ZnCdSi2Sb2P2 [C2] by r2SCAN+SOC -> energy relative to the composition-weighted average of CdZnSi2P4 and CdZnSi2Sb4 in their I-4 forms 68.33 meV per atom